Formula, Symmetry, System, Method, Remark, Surface energy σ [J/m2]
PtTe, No. 131, "(101) facet, 10.2 Å thin film", HISS, doubtful: it includes the strain energy of another functional's geometry, 0.67
GdTe₂, No. 129, "(100) facet, 11.0 Å thin film", HISS, doubtful: it includes the strain energy of another functional's geometry, 0.52
AlIr₂Mg₂, No. 71, "(100) facet, 7.8 Å thin film", hybrid DFT (HSE06), doubtful: it includes the strain energy of another functional's geometry, 1.92
NiTaSi, No. 62, "(100) facet, 12.3 Å thin film", hybrid DFT (HSE06), doubtful: it includes the strain energy of another functional's geometry, 3.25
SnIn₂Au₆, No. 12, "(100) facet, 6.5 Å thin film", HISS, doubtful: it includes the strain energy of another functional's geometry, 0.82
SrPtGa3, Cmcm, "(100) surface, 6.3 Å film", HSEsol, doubtful: it includes the strain energy of another functional's geometry, 1.24
PtTl₂Cl₄Br₂, No. 139, "(101) facet, 5.7 Å thin film", PET-MAD-S 1.6 (machine-learned potential), -, 0.09
GaTi₄C₂Se, No. 187, "(112̄0) facet, 6.3 Å thin film", DFT (r2SCAN), -, 2.12
AlGaAs₂, No. 164, "(112̄0) facet, 9.4 Å thin film", SCAN+rVV10, doubtful: it includes the strain energy of another functional's geometry, 0.73
Zn₂Au₂Sr, No. 139, "(100) facet, 6.3 Å thin film", hybrid DFT (HSE06), doubtful: it includes the strain energy of another functional's geometry, 0.78
Al₂In₃P₄As, No. 5, "(100) facet, 9.1 Å thin film", DFT (PBEsol), -, 1.31
GaAgTe₂, No. 14, "(010) facet, 8.2 Å thin film", PET-OMat-S+D3(BJ) (machine-learned potential), -, 0.37